DFT results

PdSeS (space group P213, cubic) / LAK (remark: doubtful: the average over energy may be far from the value at the Fermi level itself, and can even change the other way) / N(E) within ~0.4 eV of EF 0.543 states/eV per atom
niccolite (nickel arsenide), (11-20) facet, 9.1 Å thick layer / revPBE+SOC / N(E) within ~0.4 eV of EF 0.580 states/eV per atom
L10 PdPt / r²SCAN (remark: doubtful) / N(E) within ~0.4 eV of EF 1.489 states/eV per atom
AuBe5-type LuCu5, Zn_{Cu} defect (6-fold site), 1 out of 20 / r2SCAN+SOC / N(E) within ~0.4 eV of EF 0.454 states/eV per atom
delta-dinickel silicide, Al_{Si} defect, 25% Al-doped / PBEsol / N(E) within ~0.4 eV of EF 0.440 states/eV per atom
Nb2CSn MAX phase, B_{C} defect, 1 out of 8 / r²SCAN / N(E) within ~0.4 eV of EF 0.466 states/eV per atom
titanium osmium phosphide TiOsP (space group P31m, trigonal) / PBEsol / N(E) within ~0.4 eV of EF 0.620 states/eV per atom
SnSiGe2 (space group P3m1, trigonal), Sb_{Sn} defect, 1-in-9 doping, with +2% equibiaxial strain parallel to (0001) / AM05 (remark: doubtful) / N(E) within ~0.4 eV of EF 0.144 states/eV per atom
Sr-Cd compound SrCd (space group Pm-3m, cubic), In_{Cd} defect, 6.25% In-doped / PBEsol / N(E) within ~0.4 eV of EF 0.703 states/eV per atom
tantalum niobium nitride TaNbN2 (space group Imm2, orthorhombic), neutral V_{Ta} defect, 32-site supercell / PW91 / N(E) within ~0.4 eV of EF 0.214 states/eV per atom
Pt4Te7S (space group P3) / r2SCAN+D3(BJ) / N(E) within ~0.4 eV of EF 0.358 states/eV per atom
MoNbS2Se2 (space group P-6m2, hexagonal), Cl_{Se} defect, 25% Cl-doped / PBE / N(E) within ~0.4 eV of EF 0.602 states/eV per atom
titanium molybdenum selenide TiMoSe4 (space group P-6m2, hexagonal) / RPBE / N(E) within ~0.4 eV of EF 0.279 states/eV per atom
Ti2VCN2 (space group P3m1), neutral N vacancy (next to 6 Ti), 24-atom cell / PBE / N(E) within ~0.4 eV of EF 0.477 states/eV per atom
tin germanide Sn7Ge (space group P-43m, cubic) / r²SCAN / N(E) within ~0.4 eV of EF 0.060 states/eV per atom
Heusler TiRu2Al (space group Fm-3m, cubic), Mn_{Ti} defect, 1 out of 8 / PBEsol (remark: doubtful) / N(E) within ~0.4 eV of EF 0.683 states/eV per atom / spin polarisation near the Fermi level 1.30 %
Sn2Si3C4Ge (space group Cm, monoclinic) / PBEsol (remark: doubtful) / N(E) within ~0.4 eV of EF 0.171 states/eV per atom
Si5C4Ge (space group Cm, monoclinic) / PBE / N(E) within ~0.4 eV of EF 0.090 states/eV per atom
TaMoS3Te (space group P3m1), neutral Te-on-Mo antisite, 24-atom cell / optB88-vdW / N(E) within ~0.4 eV of EF 0.478 states/eV per atom
hafnium tantalum selenide HfTaSe4, Cl_{Se} defect (next to 1 Hf and 2 Ta) in a sheet, -3% in-plane biaxial strain, 6.25% Cl doping / RPBE / N(E) within ~0.4 eV of EF 0.280 states/eV per atom
yttrium aluminum silicide Y2AlSi2 (space group Immm, orthorhombic), Ga_{Si} defect, 6.25% Ga-doped / PBE / N(E) within ~0.4 eV of EF 0.467 states/eV per atom
covellite cupric sulfide (space group P63/mmc, hexagonal), neutral Cu_{S} defect (5-fold site), 36-site supercell / PBEsol / N(E) within ~0.4 eV of EF 0.289 states/eV per atom
C14 Mg2Y / LDA / N(E) within ~0.4 eV of EF 1.122 states/eV per atom
NiAs-type AlAs (space group P63/mmc), (11-20) surface, 9.4 Å film / PBE+D3(BJ) / N(E) within ~0.4 eV of EF 0.250 states/eV per atom